Co$_{3}$(C$_{2}$O$_{4}$)(SeO$_{3}$)$_{2}$ (space group C2/m), at T = 300 K by r2SCAN+U → phonon frequency at which cumulative κ$_{lat}$ reaches 50% of the total 56 cm^-1, phonon frequency at which cumulative κ$_{lat}$ reaches 90% of the total 161 cm^-1
Ba$_{3}$ZnRu$_{2}$O$_{9}$ (space group P6$_{3}$/mmc), at T = 300 K by DFT (r2SCAN) → phonon frequency at which cumulative κ$_{lat}$ reaches 50% of the total 59 cm^-1, phonon frequency at which cumulative κ$_{lat}$ reaches 90% of the total 206 cm^-1
Hg2CdS3 (space group Cmc21), at 300 K by r2SCAN+rVV10 → phonon frequency at which cumulative κ$_{lat}$ reaches 50% of the total 30 cm^-1, phonon frequency at which cumulative κ$_{lat}$ reaches 90% of the total 101 cm^-1
Sr$_{6}$GaN$_{5}$ (space group P6$_{3}$/mcm), at T = 600 K by DFT (r2SCAN) → phonon frequency at which cumulative κ$_{lat}$ reaches 50% of the total 46 cm^-1, phonon frequency at which cumulative κ$_{lat}$ reaches 90% of the total 137 cm^-1